Calculated properties

Q: What does PBEsol give for InZr₄Te₈ in R3̄m?
A: The density of states N(E) averaged over approximately EF ± 0.4 eV is 0.408 states/eV per atom.

Task: estimate the r2SCAN+SOC result for γ-TiAl in P4/mmm.
Answer: density of states N(E) averaged over approximately EF ± 0.4 eV 0.807 states/eV per atom

Task: estimate the r²SCAN result for a Li(Ga) center (9-fold site) in Ga₄Pt₆La in P6̄m2 (1 in 12).
Answer: density of states N(E) averaged over approximately EF ± 0.4 eV 0.380 states/eV per atom

Task: estimate the PBEsol result for an Al(V) center in GaV₂C in P6₃/mmc (1 in 16).
Answer: density of states N(E) averaged over approximately EF ± 0.4 eV 0.532 states/eV per atom

Task: estimate the r2SCAN+rVV10 result for hP12-tungsten diboride in P6₃/mmc.
Answer: density of states N(E) averaged over approximately EF ± 0.4 eV 0.262 states/eV per atom

Task: estimate the PBEsol result for a Vac(Pd)⁰ center (site 2 of 3) in Sn₃Pd₄SrBa₂ in P4̄m2 (30-atom cell).
Answer: density of states N(E) averaged over approximately EF ± 0.4 eV 0.623 states/eV per atom

Q: What does HISS give for a Vac(Ru)⁰ center (site 3 of 3) in IrRu₇Si₈ in Fmmm (32-atom cell) (remark: doubtful)?
A: The density of states N(E) averaged over approximately EF ± 0.4 eV is 0.118 states/eV per atom.

Task: estimate the HSE06 result for Ir₃Ru₇ in P6̄m2.
Answer: density of states N(E) averaged over approximately EF ± 0.4 eV 0.683 states/eV per atom, G_VRH 198.8 GPa, E_Hill 507.2 GPa, elastic modulus C11 682.5 GPa, elastic modulus C12 219.9 GPa and elastic modulus C13 212.9 GPa

Q: What does r²SCAN give for Ti2PtCu in P4/mmm?
A: The density of states N(E) averaged over approximately EF ± 0.4 eV is 1.079 states/eV per atom.

Task: estimate the HSE06 result for a neutral H interstitial in Pd6CuZn2 in Fmmm (27-atom cell).
Answer: density of states N(E) averaged over approximately EF ± 0.4 eV 0.270 states/eV per atom

Q: What does r2SCAN+rVV10 give for Ni₂PdPtSi₂ in P4mm?
A: The density of states N(E) averaged over approximately EF ± 0.4 eV is 0.186 states/eV per atom.

Task: estimate the rVV10 result for Al₄Fe₈U in I4/mmm (remark: doubtful).
Answer: density of states N(E) averaged over approximately EF ± 0.4 eV 1.071 states/eV per atom, spin polarisation near the Fermi level -12.93 % and maximum local spin moment 1.688 μB

Q: What does LDA give for Al₅Cu₂Ni₂Ru in Amm2?
A: The density of states N(E) averaged over approximately EF ± 0.4 eV is 0.305 states/eV per atom.

Task: estimate the r²SCAN result for an Ag(Pd)⁰ center (site 2 of 5) in AgPd₁₄Mn in P4/mmm (32-atom cell).
Answer: density of states N(E) averaged over approximately EF ± 0.4 eV 1.028 states/eV per atom, spin polarisation near the Fermi level -20.48 %, total magnetic moment per cell 16.45 μB and maximum local spin moment 4.299 μB

Q: What does PBEsol give for F substituting for O (5-fold site) in MgCu2O3 in Pmmn (8.33% F)?
A: The density of states N(E) averaged over approximately EF ± 0.4 eV is 0.385 states/eV per atom.

Q: What does r²SCAN give for a Zn(Cu) center in copper aluminate in I4₁/amd (1 in 4)?
A: The density of states N(E) averaged over approximately EF ± 0.4 eV is 0.308 states/eV per atom, the spin polarisation near the Fermi level is -95.55 %, the total magnetic moment per cell is 3 μB and the maximum local spin moment is 0.691 μB.

Q: What does rMS-RPBEl give for PtLa₄SeS₂ in Imma?
A: The density of states N(E) averaged over approximately EF ± 0.4 eV is 0.658 states/eV per atom.

Task: estimate the PBEsol+D3(BJ) result for a Si(Se) center (next to 2 Cu and 2 Ge) in orthorhombic copper germanium selenide (1 in 15).
Answer: density of states N(E) averaged over approximately EF ± 0.4 eV 0.288 states/eV per atom

Q: What does HSE06 give for an Al(Fe) center in Ir₄Fe in C2/m (1 in 6)?
A: The density of states N(E) averaged over approximately EF ± 0.4 eV is 0.522 states/eV per atom, the spin polarisation near the Fermi level is 1.20 %, the total magnetic moment per cell is 4.068 μB and the maximum local spin moment is 3.630 μB.

Q: What does LDA give for Ti4GeN2 in Cmcm?
A: The density of states N(E) averaged over approximately EF ± 0.4 eV is 0.502 states/eV per atom.

Task: estimate the HSE06 result for a Vac(Al)⁰ center (site 3 of 3) in Al₃MoNb₂N₆ in P3m1 (48-atom cell).
Answer: density of states N(E) averaged over approximately EF ± 0.4 eV 0.311 states/eV per atom

Q: What does LDA give for In₂TeSe in R3̄m?
A: The density of states N(E) averaged over approximately EF ± 0.4 eV is 0.484 states/eV per atom.

Q: What does PBEsol give for Al₆CuNiPt₂ in P3m1?
A: The density of states N(E) averaged over approximately EF ± 0.4 eV is 0.206 states/eV per atom.

Q: What does r2SCAN-L give for a Vac(Hf)⁰ center in Ti₄HfC₂N₃ in R3m (40-atom cell)?
A: The density of states N(E) averaged over approximately EF ± 0.4 eV is 0.287 states/eV per atom.

Task: estimate the WC result for MnCr₃Hf₂ in R3̄m.
Answer: density of states N(E) averaged over approximately EF ± 0.4 eV 0.841 states/eV per atom

Q: What does HSE12 give for a neutral Au vacancy (next to 6 In and 3 Sc) in ScAuIn in P-62m (27-atom cell)?
A: The density of states N(E) averaged over approximately EF ± 0.4 eV is 0.259 states/eV per atom.

Q: What does PBEsol give for a neutral Se vacancy in CuIn2S2Se2 in C2 (35-atom cell)?
A: The density of states N(E) averaged over approximately EF ± 0.4 eV is 0.503 states/eV per atom.

Q: What does AM05 give for a Cu(Ni) center (next to 3 B and 10 Ni) in trinickel boride in P1 (1 in 24)?
A: The density of states N(E) averaged over approximately EF ± 0.4 eV is 0.823 states/eV per atom.

Task: estimate the PBEsol result for a Va(Rh)⁰ center (next to 4 Pt, 4 Rh and 4 V) in PtRh₂V in Ama2 (32-atom cell).
Answer: density of states N(E) averaged over approximately EF ± 0.4 eV 0.814 states/eV per atom

Q: What does SOGGA give for a Vac(In)⁰ center in InMg₂N in R3̄m (28-atom cell)?
A: The density of states N(E) averaged over approximately EF ± 0.4 eV is 0.276 states/eV per atom.

Task: estimate the LDA result for a Vac(Pt)⁰ center in Ag₅Pt in P4/mmm (24-atom cell).
Answer: density of states N(E) averaged over approximately EF ± 0.4 eV 0.355 states/eV per atom

Task: estimate the LDA result for a Vac(Sc)⁰ center in Ni₄ScMg₃ in P4/mmm (32-atom cell) (remark: doubtful: the average over energy may be far from the value at the Fermi level itself, and can even change the other way).
Answer: density of states N(E) averaged over approximately EF ± 0.4 eV 0.528 states/eV per atom